First-principles data

TlRhF₄ (space group C2/c, #15) by r2SCAN => occupation n_6s per Tl atom 1.8, barycentre of the filled part of the Tl 6s band referenced to the valence band edge E_v -2.85 eV, occupation n_6p per Tl atom 0.5, barycentre of the filled part of the Tl 6p band referenced to the valence band edge E_v -4.00 eV, occupation n_4d per Rh atom 7.1, barycentre of the filled part of the Rh 4d band referenced to the valence band edge E_v -2.18 eV
LaZn₂AlSi (space group Imm2, #44) by r2SCAN => unscreened intraband plasma energy 3.14 eV, lowest unscreened intraband plasma energy over electric-field directions 2.45 eV, lowest bulk plasmon energy 14.05 eV, solar absorptivity of the opaque material 41 %, VLT (10 nm film) 21 %, width of the hyperbolic region 0.00 eV
AgCu₂SiF₈ (space group P1̄, #2) by r²SCAN+U => occupation n_4d per Ag atom 9.9, barycentre of the filled part of the Ag 4d band referenced to the valence band edge E_v -2.37 eV, occupation n_3d per Cu atom 9.5, barycentre of the filled part of the Cu 3d band referenced to the valence band edge E_v -2.92 eV, occupation n_3p per Si atom 0.6, barycentre of the filled part of the Si 3p band referenced to the valence band edge E_v -8.50 eV
NaIn2UBr6 (space group R3) by r²SCAN+U => minimum U–Br interatomic distance 2.91 Å, minimum Na–Br interatomic distance 2.93 Å, minimum In–Br interatomic distance 3.29 Å